DFT results

| compound | symmetry | system | theory | defect formation energy E^f for a mid-gap Fermi level [eV] |
|---|---|---|---|---|
| orthorhombic Cu₂ZnSiSe₄ | - | H in an interstitial position, in the growth environment that most promotes this defect | r2SCAN with HSE06 band edges | 1.76 |
| CuGaSeS | No. 24 | Cu-site Mg, in the growth environment that most promotes this defect | r2SCAN with HSE06 band edges | 0.58 |